DFT results

| Formula | Symmetry | System | Theory | Remark | Solute-vacancy binding energy (positive if they attract) [eV] |
|---|---|---|---|---|---|
| ruthenium monosilicide | Pm-3m | vacancy-mediated migration of beryllium, Si-site substitutional–vacancy pair, vacancy also on the Si site | PBEsol on r2SCAN geometries | not checked against measurements; may not be converged with the cell's size | -0.28 |
| MoP | P-6m2 | Au migration by the vacancy mechanism, on P's site, paired with a vacancy of P | PBEsol on r2SCAN geometries | not checked against measurements | 0.06 |
| RuTi | Pm-3m | vacancy-mediated migration of rhodium, starting from Rh_Ti + V_Ti, lowest-energy pair with Rh moved to the Ru site | PBEsol on r2SCAN geometries | not checked against measurements; the host rearranges differently round the pair and the lone vacancy | -0.01 |
| pentatitanium trisilicide | P63/mcm | vacancy-mediated migration of hafnium, Ti-site substitutional–vacancy pair, vacancy also on the Ti site | PBEsol on r2SCAN geometries | not checked against measurements; a structure wasn't relaxed in its final electronic state | 0.02 |